Simulation summary

compound	space group	case	method	remark	result
orthorhombic InPO4 (indium phosphate)	Cmmm, #65	+3.6% [010]/[100] shear strain	r2SCAN	doubtful: two programs disagree under PBEsol	lowest zone-centre optic mode frequency (negative when imaginary) -138.5 1/cm
monoclinic LuNbS4	P2/c, #13	-	PET-MAD-S 1.6 (machine-learned potential)	-	lowest zone-centre optic mode frequency (negative when imaginary) 64.58 1/cm
hexagonal K2NaBi	P63/mmc, #194	-2% (0001) biaxial strain	HSE06	-	lowest zone-centre optic mode frequency (negative when imaginary) 32.86 1/cm
cubic Ti3Pt	Pm-3n, #223	+1% (111) biaxial strain	HSE06	-	lowest zone-centre optic mode frequency (negative when imaginary) 116.0 1/cm
trigonal MgCd2HgSe4	P3m1, #156	-	r2SCAN	-	lowest zone-centre optic mode frequency (negative when imaginary) 21.90 1/cm; average lattice thermal conductivity at room temperature 2.147 W m⁻¹ K⁻¹; κ_lat ⊥ c at room temperature 2.605 W m⁻¹ K⁻¹; κph ∥ c at room temperature 1.230 W m⁻¹ K⁻¹; directionally averaged lattice thermal conductivity at room temperature without isotope scattering 2.199 W m⁻¹ K⁻¹
monoclinic HfTiCN	P2/m, #10	-	PET-OMat-S (machine-learned potential)	-	lowest zone-centre optic mode frequency (negative when imaginary) 113.7 1/cm
tetragonal CaLu2Ru	P4/mmm, #123	-	HSE06	-	lowest zone-centre optic mode frequency (negative when imaginary) 67.53 1/cm
trigonal Ba2H3Br	P-3m1, #164	lattice fixed to that of Ba2H3I	r2SCAN	-	lowest zone-centre optic mode frequency (negative when imaginary) 56.96 1/cm; orientationally averaged electronic relative permittivity εr,∞ 3.740; static refractive index n(0) averaged over directions 1.934; signed birefringence (nε − nω) -0.094
tetragonal CuMn2InTe4	I-42m, #121	-	MACE-MPA-0+D3(BJ) (machine-learned potential)	-	lowest zone-centre optic mode frequency (negative when imaginary) 43.99 1/cm
triclinic BaBSe3	P1, #1	-	r2SCAN	-	lowest zone-centre optic mode frequency (negative when imaginary) 37.80 1/cm; orientationally averaged electronic relative permittivity εr,∞ 5.008; static refractive index n(0) averaged over directions 2.238
3R-MoS2	R3m	+2% uniaxial strain along [1-100]	GFN1-xTB (tight binding)	doubtful: it relaxed to a cell whose proportions differ from the given one's by over 8%	lowest zone-centre optic mode frequency (negative when imaginary) 233.0 1/cm
cubic AgIBr6	Fm-3m, #225	-	PBEsol	-	lowest zone-centre optic mode frequency (negative when imaginary) -32.75 1/cm